Computed values

According to SCAN, Hf2InP (space group P63/mmc) has a density of states within about 0.2 eV of the Fermi level of 0.285 states/eV per atom.

According to DFT (r2SCAN), orthorhombic LaIrPb2 (space group Cmcm, orthorhombic) has a density of states within about 0.2 eV of the Fermi level of 0.510 states/eV per atom.

According to DFT (r2SCAN), orthorhombic Pd4Cu3Ga (space group Cmmm, orthorhombic) (Cmmm atomic arrangement with 42% mixed pairs) (remark: doubtful: it includes the strain energy of another functional's geometry) has an energy of formation of -0.35 eV/atom.

According to evGW0@PBEsol, monoclinic Na6Si2O7 (space group P2/c, monoclinic) has a calculated band gap of 6.37 eV.

At the DFT (r2SCAN) level, trigonal InZnVF6 (space group P312, trigonal) (treated as non-magnetic) shows a lattice constant a of 5.352 Å, a lattice constant c of 5.836 Å, a density of 3.959 g/cm³ and a mean distance to the nearest neighbour of 2.043 Å.

At the DFT (r2SCAN) level, tetragonal Ni5Ag4 (space group I4/mmm, tetragonal) shows a density of states within about 0.2 eV of the Fermi level of 0.946 states/eV per atom, a spin polarisation near the Fermi level of -66.70 % and a largest spin moment on one atom of 0.618 μB.

At the DFT-PBEsol level, trigonal Au5In2Bi2 (space group P-3m1, trigonal) shows a density of states within about 0.2 eV of the Fermi level of 0.425 states/eV per atom.

According to DFT (r2SCAN), monoclinic LaY5Bi6 (space group C2/m, monoclinic) (-0.8% [100] uniaxial strain) has a volume of 32.4 Å³/atom.

At the DFT (r2SCAN) level, trigonal SrNiSO6 (space group P312, trigonal) ((0001) biaxial strain, ε = -0.5%) shows a calculated band gap of 1.57 eV.

At the DFT-PBEsol level, cubic VRe2 (space group Fd-3m, cubic) shows a density of 15.29 g/cm³, a mean distance to the nearest neighbour of 2.679 Å, a lattice constant a of 7.165 Å and a mean distance from the Re site to its 6 nearest neighbours of 2.533 Å.

At the r2SCAN+D3(BJ) level, trigonal ScNb3C2P2 (space group P3m1, trigonal) (+1% uniaxial deformation along [1-100], cell otherwise fixed) shows a density of states within about 0.2 eV of the Fermi level of 0.220 states/eV per atom.

At the DFT (LDA) level, tetragonal YAu2InAl (space group P4/nmm, tetragonal) (remark: doubtful: it includes the strain energy of another functional's geometry) shows an energy of formation of -0.62 eV/atom.

According to hybrid DFT (HSE06), tetragonal Hf4CrC2N3 (space group I4mm, tetragonal) (remark: not the ground state; doubtful) has an energy of formation of -1.24 eV/atom.

According to DFT (r2SCAN), tetragonal VW4Ge3 (space group I4/mcm, tetragonal) (lattice fixed to that of VW4Si3) has a mean distance to the nearest neighbour of 2.502 Å and a mean distance from the Ge site to its 10 nearest neighbours of 2.611 Å.

According to DFT (LDA), tetragonal HfRh (space group P4/mmm, tetragonal) (lattice fixed to that of NbRh) has a calculated band gap of 0.00 eV. As measured, unstrained HfRh (phase not stated) has a band gap of 0 eV (a metal, no gap).

According to DFT (r2SCAN), NaGeP (space group P63mc) has an energy of formation of -0.37 eV/atom.